Within HSE06, YPSe2S2 in P-1 is found to have a high-frequency relative permittivity of 5.32, a RI of 2.31, a birefringence of 0.315, an electronic zero-frequency reflectivity R(0) of 0.156 and an electronic contribution to the polarizability of 21.1 Å³ per formula unit.
Cu2MgGeTe4 in I-42m was studied in r²SCAN+rVV10, where its dω_max/dP equals 7.3 cm-1/GPa, its Grüneisen constant of the highest-frequency vibration equals 1.45, its minimum Grüneisen coefficient of vibrational modes with wavenumbers of at least 50 cm-1 equals -0.4 and its elastic bulk modulus equals 53 GPa.
Within r2SCAN, MgTiNi2Sb2 in I-42d is found to have an elastic stiffness C11 of 211 GPa, an elastic stiffness C12 of 70.1 GPa, an elastic stiffness C13 of 67.1 GPa, an elastic stiffness C33 of 214 GPa, an elastic stiffness C44 of 74.0 GPa and an elastic stiffness C66 of 71.2 GPa.
Within HSE06, electron transport in RbErO2 in R-3m is found to have a maximum PF/τ at 300 K of 11 ×10¹⁰ W/(m K² s), a maximum PF/τ at 600 K of 32 ×10¹⁰ W/(m K² s) and a maximum PF/τ at 900 K of 62 ×10¹⁰ W/(m K² s).